First-principles data

With r2SCAN+rVV10, we obtain for cubic Nb3Pt(100) grown on hexagonal ruthenium(10-11), fit 3 a work of separation W_sep of 5.27 J/m^2, a closest atomic contact across the interface of 2.47 Å and a work function of Nb3Pt minus that of Ru of -0.577 eV. Calculations on Pbcn W2C(010) on Pm-3m Ca3PN(110) with r2SCAN+rVV10 yield a closest atomic contact across the interface of 1.85 Å and an interface dipole Δ of 3.90 eV. Calculations on cubic silicon(100) grown on orthorhombic Bi2GeO5(100) with r2SCAN+rVV10 yield a work of separation W_sep of 2.68 J/m^2, a closest atomic contact across the interface of 1.65 Å and an interface dipole Δ of -0.674 eV. Calculations on a cubic ScPt3(110) contact on cubic boron phosphide (110) with r2SCAN+rVV10 with HSE06 band edges (remark: this method failed a lab check: a barrier's change between two metals on one substrate) yield an E_c − E_F at the interface of 1.41 eV and an E_F − E_v at the interface of 0.543 eV. With r2SCAN+rVV10, we obtain for pyrite-type ruthenium diselenide (100) grown on cubic lead sulfide (100) a work of separation W_sep of 1.05 J/m^2, a closest atomic contact across the interface of 2.47 Å and an interface dipole Δ of 1.02 eV. Calculations on a tetragonal strontium orthotitanate (001)/orthorhombic zinc orthostannate (001) [spinel (100)] junction with r2SCAN+rVV10 with HSE06 band edges yield a valence band offset of Sr2TiO4 with respect to Zn2SnO4 of -0.0503 eV and a conduction band offset of Sr2TiO4 with respect to Zn2SnO4 of 0.668 eV. Calculations on GaAl2N3 (Cm, monoclinic) with r2SCAN+rVV10 yield an E_f of -1.4 eV per atom. With HSE06 with r2SCAN's spin-orbit shift, we obtain for monolayer PtSeTe stacked on monolayer PtSTe a computed band gap E_g of PtSTe of 1.23 eV and a computed band gap E_g of PtSeTe of 1.13 eV. Calculations on tetragonal InGaP2(112) [zincblende (110)] grown on rhombohedral molybdenum disulfide (0001) with r2SCAN+rVV10 yield a work of separation W_sep of 0.272 J/m^2, a closest atomic contact across the interface of 3.26 Å and an interface dipole Δ of -0.0537 eV. Calculations on rhombohedral lanthanum aluminate (11-20) grown on cubic indium phosphide (110) with r2SCAN+rVV10 yield a work of separation W_sep of 0.830 J/m^2, a closest atomic contact across the interface of 2.17 Å and an interface dipole Δ of -0.419 eV. With r2SCAN+rVV10 with HSE06 band edges, we obtain for monolayer molybdenum disulfide stacked on monolayer gallium selenide (remark: this method failed a lab check: barrier for holes) a valence band offset of GaSe with respect to MoS2 of -0.121 eV. With r2SCAN+rVV10 with HSE06 band edges, we obtain for an orthorhombic palladium diselenide (001)/cubic germanium(110) junction, fit 3 a valence band offset of PdSe2 with respect to Ge of -0.258 eV. Calculations on a cubic iridium(111) contact on rhombohedral indium borate (10-11) with r2SCAN+rVV10 with HSE06 band edges (remark: this method failed a lab check: a barrier's change between two metals on one substrate) yield an E_c − E_F at the interface of 1.57 eV and an E_F − E_v at the interface of 3.18 eV. Calculations on cubic cobalt monosilicide (100) grown on hexagonal YGa2(10-11) with r2SCAN+rVV10 yield a work of separation W_sep of 2.48 J/m^2, a closest atomic contact across the interface of 2.34 Å and a work function of CoSi minus that of YGa2 of 0.486 eV. With r2SCAN+rVV10, we obtain for Fm-3m Pb(111) on Fm-3m K2PtCl6(111) a closest atomic contact across the interface of 2.99 Å and an interface dipole Δ of -1.15 eV. With r2SCAN meta-GGA, we obtain for Sc2Fe3Si(20-23) surface (P6_3/mmc, hexagonal) a surface energy of 2.1 J/m^2.